The reaction H* + H* → H2(g) (recombinative desorption) at the two atoms of one dimer (Si-H and Si-H) on otherwise clean Si(001)-2×1, calculated in a cell of four dimers (1.18 nm² cell) was studied in HSE06-D3(BJ)//r2SCAN+rVV10 (remark: not checked against measurements), where its energy change of reaction, final state = separated products equals 2.05 eV, its reaction energy with products still adsorbed equals 1.95 eV and its desorption energy of the gaseous product equals 0.10 eV. Within HSE06, chlorine substituting for oxygen in amorphous indium zinc oxide with In:Zn = 1:3 (mean over sites) (remark: a learned potential made the glass; not checked against measurements) is found to have a reaction energy ΔE for V_O (charge 0) + ½Cl$_2$ → filled site (charge +1) with E$_F$ at the conduction band minimum (negative if favourable) of -1.88 eV and a reaction energy ΔE for V_O (charge +2) + ½Cl$_2$ → filled site (charge +1) with E$_F$ at the conduction band minimum (negative if favourable) of -1.28 eV. Within rev-vdW-DF2, AlHF adsorbed on Ru(0001) (remark: this method missed its lab check) is found to have a formation energy with respect to solid Al and gas-phase HF of -3.39 eV. Within HSE06, a missing oxygen atom complexed with a missing aluminum atom (VO–VAl) in theta-Al$_2$O$_3$ (charge 0, spin 1/2, on the Al site with 4 O at a mean 1.77 Å and the O site with 3 Al at a mean 1.83 Å, about Cs symmetry, nucleus: Al with 4 O at 1.73 to 1.80 Å, 3.21 Å from the atom with the most spin) (remark: the isotropic part lacks core polarization) is found to have an aluminum-27 A-tensor principal value closest to zero of 0.79 MHz, an aluminum-27 A-tensor principal value ranked second by magnitude of -0.97 MHz and a largest-magnitude principal value of the ²⁷Al hyperfine tensor of -1.00 MHz.